Computed values

compound  space group  system  functional  remark  energy of substitution [eV]
Ba4Se2IBr  P2/m  S substituting for Se (site 2 of 2), 1 in 8  HSE06  -  -0.07
GeSi10Sn3  Cm  substitutional P impurity at the Si site (site 9 of 10), site fraction 1/50  HSE06  -  0.60
Sc5SbSe4  C2/m  S substituting for Se (site 1 of 2), 1 in 12  HSE06  -  -0.52
La2PdSi3  Fmmm  Ba substituting for La (next to 4 Pd and 8 Si), 1 in 8  SCAN+rVV10  doubtful: it includes the strain energy of another functional's geometry  1.31
BCoRh2Sc  P4/mmm  substitutional Ni impurity at the Rh site, site fraction 1/12  PBEsol  -  0.40
Au3BaGa2  P6/mmm  substitutional Hg impurity at the Au site, site fraction 1/18  HSE06  -  0.45
NaAgTl2F6  R3  Br substituting for F (2-fold site), 1 in 18  SevenNet-l3i5+D3(BJ) (machine-learned potential)  -  1.68
HHgOF  P212121  S substituting for O, 1 in 8  HSE06+D3(BJ)  doubtful: it includes the strain energy of another functional's geometry  1.01
Ga4NP2Sb  Pmm2  substitutional Te impurity at the Sb site, site fraction 1/4  SOGGA11  -  -0.35
Ca2NSrZn  Pmmm  substitutional C impurity at the N site, site fraction 1/6  HSE06  -  3.26
Ba3O9Ti4  R-3m  substitutional Na impurity at the Ba site (12-fold site), site fraction 1/6  LDA  doubtful: it includes the strain energy of another functional's geometry  1.86
kesterite Cu2ZnSnSe4  I-4  Y substituting for Sn, 1 in 4  PBEsol  -  -2.41
PPt3Sr4  Pmm2  substitutional Na impurity at the Sr site (next to 4 P and 3 Pt), site fraction 1/16  HSE06  doubtful: it includes the strain energy of another functional's geometry  0.97
zinc blende BP  -  substitutional Cr impurity at the B site, site fraction 1/27  HSE06  doubtful: it includes the strain energy of another functional's geometry  4.26
Ag7Al  Fm-3m  Si substituting for Al, 1 in 4  AM05  doubtful: it includes the strain energy of another functional's geometry  0.83
Ta3B4  Immm  Y substituting for Ta (7-fold site), 1 in 15  PBEsol  -  1.67